DFT results

PET-OMat-S (machine-learned potential) gives the ordered Hf0.5Zr0.5O2 (100) surface (space group No. 4) (10.1 Å film) a surface energy of 1.66 J/m2.